Task: estimate the TASK result for In₈P₇Sb (space group P-4m2).
Answer: calculated band gap 1.29 eV

Task: estimate the GLLB-SC result for K₄OBr₂ (space group I4/mmm) (+1% uniaxial strain along [110]).
Answer: calculated band gap 4.39 eV

Q: What does HSE06+D3 give for C₂H₆Hg (space group P2₁/c)?
A: The calculated band gap is 5.34 eV.

Q: What does Hartree-Fock give for CuGa₄AlTe₈ (space group P-42m) (+3% uniaxial strain along [001])?
A: The calculated band gap is 6.20 eV.

Task: estimate the AM05 result for BaRuSbO6 (space group P312).
Answer: calculated band gap 0.00 eV

Task: estimate the DD-RSH-CAM result for KRb₂Ag₃BiSb (space group R3m).
Answer: calculated band gap 1.80 eV

Task: estimate the rVV10 result for C₄H₂N₂O₄ (space group P2₁/c).
Answer: calculated band gap 2.10 eV

Task: estimate the B1WC result for BaAg₂GeS₃Se (space group P2₁).
Answer: calculated band gap 1.52 eV

Task: estimate the HSE06 result for SnGeSe₄ (space group P-42c).
Answer: calculated band gap 1.43 eV

Q: What does r2SCANh give for SrO₂ (strontium peroxide) (space group I4/mmm) (+2% uniaxial strain along [100])?
A: The calculated band gap is 4.20 eV.

Measurements on unstrained SiSe2 (phase not stated) find a band gap of 2.4 eV.
Q: What does HSE06+D3 give for SiSe₂ (silicon diselenide) (space group Ibam) (+1.5% uniaxial strain along [100])?
A: The calculated band gap is 2.96 eV.

Q: What does mBJ give for CdBiAsO₅ (space group P-1) (+3% biaxial strain in the (001) plane)?
A: The calculated band gap is 4.58 eV.

Q: What does r2SCAN give for TiNbNi2Al4 (space group Pmm2)?
A: The calculated band gap is 0.00 eV.

Task: estimate the LDA result for C₂H₈FN₄O₄P (space group Cc) (-0.8% uniaxial strain along [001]).
Answer: calculated band gap 5.05 eV

Q: What does HSEsol give for a 2D form of Pb₄Se₃Te?
A: The calculated band gap is 1.53 eV.

Q: What does HSE06+D3(BJ) give for Br (space group Pbcm)?
A: The calculated band gap is 2.15 eV.

Q: What does PBEsol give for AlBiTe (space group Pnma) (remark: doubtful: it relaxed to a cell whose proportions differ from the given one's by over 8%)?
A: The calculated band gap is 0.80 eV.

Task: estimate the DD-RSH-CAM result for CsKI2O6 (space group Pm) (-0.75% biaxial strain in the (001) plane).
Answer: calculated band gap 5.64 eV

Task: estimate the LAK result for Ni2In-type MnFeGe (space group P63/mmc) (+3% uniaxial strain along [1-100]).
Answer: calculated band gap 0.00 eV

Q: What does GW (G₀W₀@HSE06) give for In₂Si₂O₇ (indium disilicate) (space group C2/m) (at 10 GPa)?
A: The calculated band gap is 6.11 eV.

Task: estimate the SCAN result for RhPd₈ (space group I4/mmm) (+2.25% biaxial strain in the (001) plane).
Answer: calculated band gap 0.00 eV

Task: estimate the r2SCAN+D3(BJ) result for C₄H₇BrINS₂ (space group Cc) (-3% uniaxial strain along [100]).
Answer: calculated band gap 2.68 eV

Q: What does SCAN give for Sr₂RhPtSi₂ (space group P-4m2)?
A: The calculated band gap is 0.00 eV.

Task: estimate the HISS result for FeCoRuGe (space group R3m).
Answer: calculated band gap 0.00 eV